Simulation summary

HSE06 (partly with r2SCAN force constants) + T-matrix and Boltzmann transport run on indium gallium zinc oxide (ZnInGaO4) (R3m, #160), Ti_In center, ordered approximant, net defect charge +1 e, 1×10²⁶ defects/m³, e-ph scattering omitted (remark: the same calculation in r2SCAN missed its lab check on dopants that give free carriers; the defect's scattering is probably a little low; the change in the bonds probably reaches beyond the atoms calculated; the real, disordered material conducts heat much less well) finished: mean phonon-defect scattering rate (0.5 THz) = 0.0098 ns⁻¹, mean phonon-defect scattering rate (1 THz) = 0.14 ns⁻¹, mean phonon-defect scattering rate (1.5 THz) = 0.79 ns⁻¹, mean phonon-defect scattering rate (2 THz) = 2.8 ns⁻¹, mean phonon-defect scattering rate (3 THz) = 54 ns⁻¹, mean phonon-defect scattering rate (4 THz) = 50 ns⁻¹
r2SCAN molecular dynamics run on clean Mo(110), one impact of a neutral 15 eV Ar atom, perpendicular incidence, nominal impact point 0.1 Å from the midpoint of the top layer's widest interatomic gap, incidence axis 1.56 and 1.72 Å from Mo atoms in that layer, Ts = 0 K, depth zero at the host's topmost atom and increasing into the bulk (remark: one trajectory, not a mean) finished: gain in potential energy (at 187.1 fs) = 6.51 eV
HSE06-D3(BJ)//r2SCAN+rVV10 run on non-crystalline Al2O3 with 7.2 surface OH groups per square nanometer, reaction Zr(NMe2)4 → Zr(NMe2)3* + NMe2* (Zr(NMe2)4 = tetrakis(dimethylamido)zirconium), 1.11 nm² surface unit cell (remark: r2SCAN+rVV10 missed its lab check on barriers; crowded by its periodic images; one patch of a glass that a learned potential made; other bonds change too; the saddle may be that of another motion; the slab has a lower form) finished: transition-state energy (relative to the separated reactants) = -1.10 eV
r2SCAN+rVV10 run on a free-standing (100) film of 8 cation layers cut from tetragonal (P42/nmc) ZrO2, indexed on a 3.6 × 3.6 × 5.2 Å cell, 1×2 cell, bare (remark: this method missed its lab check; it may have no barrier to the lower form; only metastable) finished: change from the bulk in the spacing between cation layers 1 and 2 (counted from the face with the higher vacuum level) = -16.9 %, change from the bulk in the spacing between cation layers 2 and 3 (counted from the face with the higher vacuum level) = 10.9 %, change from the bulk in the spacing between cation layers 3 and 4 (counted from the face with the higher vacuum level) = -5.6 %, change from the bulk in the spacing between cation layers 4 and 5 (counted from the face with the higher vacuum level) = 6.9 %, change from the bulk in the spacing between cation layers 5 and 6 (counted from the face with the higher vacuum level) = -8.5 %, change from the bulk in the spacing between cation layers 6 and 7 (counted from the face with the higher vacuum level) = 18.4 %
r2SCAN+rVV10 run on Ir(111) slab with a p(2×2) array of O adatoms in threefold fcc positions (¼ monolayer), Ga atom (in C2H5Ga; bonded to C, and to O and 2 Ir of the surface) of reacted GaEt3 (split into C2H5Ga (on Ir and O), C2H5 (on O) and C2H5 (on Ir)), adsorbed at a surface density of 0.98 × 10¹⁴ per cm² (remark: other products may be lower) finished: bond length Ga-C = 1.96 Å, bond length Ga-O (to the surface) = 1.94 Å, shortest bond length Ga-Ir (to the surface) = 2.50 Å, longest bond length Ga-Ir (to the surface) = 2.53 Å, height above the adsorbate-free surface's top heavy atom = 0.8 Å
r2SCAN + spin-orbit coupling + Boltzmann transport with a constant relaxation time run on B2 YIn, r2SCAN-relaxed structure (remark: the same calculation in r2SCAN missed its lab check on Hall coefficients for a constant mean free path) finished: ordinary weak-field Hall coefficient at 295 K (negative if electron-like) = -11.9 ×10⁻¹⁰ m³/C
harmonic transition-state theory on rev-vdW-DF2 run on CH2N_ad → CH2_ad + N_ad on Al-terminated γ-TiAl (110) (remark: this method missed its lab check on barriers) finished: log10 of the forward rate constant in s⁻¹ (200 °C) = 0.6, log10 of the forward rate constant in s⁻¹ (300 °C) = 2.8, log10 of the forward rate constant in s⁻¹ (400 °C) = 4.3, log10 of the backward rate constant in s⁻¹ (300 °C, per site at unit coverages) = -7.2
r2SCAN with half a core hole run on amorphous InGaZnO_x (In/Ga/Zn molar ratio 1/1/2), O atom (neighbours Ga at 1.84 Å (which has 4 O), Zn at 2.06 Å (5 O), Zn at 2.08 Å (5 O), Zn at 2.15 Å (4 O)), defect-free, melt-quenched sample 3, broadened by 1 eV, energy scale aligned to the experimental peak of ZnO (remark: not checked against measurements; a learned potential made the glass) finished: peak cross-section of the O K-edge absorption (1st of 3 peaks) = 1.17 Mb, peak cross-section of the O K-edge absorption (2nd of 3 peaks) = 1.17 Mb, peak cross-section of the O K-edge absorption (3rd of 3 peaks) = 0.88 Mb
PBEsol + Boltzmann transport with a constant mean free path run on rhodplumsite (Rh3Pb2S2), r2SCAN-relaxed structure (remark: the same calculation in r2SCAN missed its lab check) finished: ordinary weak-field Hall coefficient at 295 K (negative if electron-like) (field along a) = -6.46 ×10⁻¹⁰ m³/C, ordinary weak-field Hall coefficient at 295 K (negative if electron-like) (field along c) = -2.36 ×10⁻¹⁰ m³/C, ordinary weak-field Hall coefficient at 295 K (negative if electron-like) (averaged over directions) = -5.09 ×10⁻¹⁰ m³/C
ωB97M-V//r2SCAN+rVV10 run on α-cristobalite SiO2(101) with 4.9 Si-H per nm², MoOCl4 adsorbed, 1.63 nm² cell (remark: not checked against measurements) finished: molecular adsorption energy (negative if bound) = -0.55 eV
optB88-vdW//rev-vdW-DF2 run on C2(ads) → 2 C(ads) on RhAl(110) (Al/Rh termination) (remark: not checked against measurements) finished: reaction energy (each species adsorbed separately) = 1.87 eV
HSE06 on r2SCAN geometries run on amorphous InGaZnO_x (In/Ga/Zn molar ratio 2/1/1), O atom (neighbours Zn at 1.90 Å (which has 3 O), Zn at 2.01 Å (4 O), In at 2.11 Å (4 O), In at 2.33 Å (6 O); 2.67 Å from the defect) at an O vacancy (charge +1; the missing O was bonded to 2 In and 2 Zn; nearest metals In at 2.1 Å, Zn at 2.2 Å, In at 2.3 Å, Zn at 2.5 Å and Zn at 3.5 Å) (remark: not checked against measurements; a learned potential made the glass; it may ionize in a larger cell; this form is never the stable one in HSE06) finished: isotropic ¹⁷O hyperfine coupling = -83.0 MHz, principal ¹⁷O hyperfine value (smallest in size) = -73.0 MHz, principal ¹⁷O hyperfine value (middle in size) = -73.0 MHz, principal ¹⁷O hyperfine value (largest in size) = -103 MHz